diffusion of the Mo vacancy along the coincidence interface of tetragonal MoSi2(110) with Ta-terminated WC-type TaN(0001), matched at 4:9 surface cells, rotated by 0.1°, TaN strained by 2.8% and 2.5% by DFT-PBEsol (remark: the same calculation in r2SCAN missed its lab check; an idealized interface) → segregation energy relative to the same defect in bulk MoSi2 (negative = favourable) -2.12 eV
diffusion of the Si self-interstitial along the coincidence interface of tetragonal MoSi2(110) with Ti(0001), coincidence lattice with 4:9 surface cells, θ = 0.1°, ε(Ti) = 2.8%, 2.5% by DFT-PBEsol (remark: the same calculation in r2SCAN missed its lab check; an idealized interface; metastable, as the host can rebuild around the defect; the defect probably lies lower away from the interface) → segregation energy relative to the same defect in bulk MoSi2 (negative = favourable) -5.21 eV
diffusion of the Mo self-interstitial along the (112)[1-10] symmetric tilt grain boundary in C11b MoSi2 by DFT-PBEsol (remark: not checked against measurements) → segregation energy relative to the same defect in bulk MoSi2 (negative = favourable) -6.21 eV
diffusion of the Si self-interstitial along the coincidence interface of tetragonal MoSi2(110) with Ru(0001), coincidence lattice with 7:19 surface cells, θ = 4.2°, ε(Ru) = 1.6%, 1.3% by RPBE (remark: the same calculation in r2SCAN missed its lab check; an idealized interface; metastable, as the host can rebuild around the defect; the defect probably lies lower away from the interface) → segregation energy relative to the same defect in bulk MoSi2 (negative = favourable) -3.24 eV